First-principles data

| compound | space group | method | shear modulus of elasticity [GPa] | Young's modulus [GPa] |
|---|---|---|---|---|
| LiTb2Ni2 | P4/mbm | r2SCAN meta-GGA | 25 | 66 |